DFT results

formula & space group & functional & result \\
\hline
CrNiGe & P-62m & DFT-r2SCAN & average Bader volume of Cr 11.3 Å3; average Bader volume of Ni 12.6 Å3; average Bader volume of Ge 16.1 Å3 \\
PdCo2Ti8Sb4 & I-42m, tetragonal & DFT-r2SCAN & average Bader volume of Ti 11.8 Å3; average Bader volume of Co 17.6 Å3; average Bader volume of Pd 21.3 Å3; average Bader volume of Sb 28.4 Å3 \\
PaCr4Zn3O12 & Im-3, cubic & r2SCAN+U & average Bader volume of Zn 9.7 Å3; average Bader volume of Cr 7.1 Å3; average Bader volume of Pa 14.5 Å3; average Bader volume of O 10.7 Å3 \\
Rb5AtCl4 & C2/m, monoclinic & r2SCAN+rVV10 & average Bader volume of Rb 29.4 Å3; average Bader volume of At 63.6 Å3; average Bader volume of Cl 41.0 Å3 \\
InPd2La6 & Immm, orthorhombic & DFT-r2SCAN & average Bader volume of La 30.4 Å3; average Bader volume of Pd 30.0 Å3; average Bader volume of In 42.3 Å3 \\
beta-tin difluoride & - & DFT-r2SCAN & average Bader volume of Sn 23.6 Å3; average Bader volume of F 15.6 Å3 \\
ZrHf3Se8 & R-3m, rhombohedral & r2SCAN+rVV10 & average Bader volume of Hf 13.0 Å3; average Bader volume of Zr 13.2 Å3; average Bader volume of Se 32.4 Å3 \\
ReGdB4 & Pbam, orthorhombic & DFT-r2SCAN & average Bader volume of Gd 14.2 Å3; average Bader volume of Re 14.6 Å3; average Bader volume of B 8.5 Å3 \\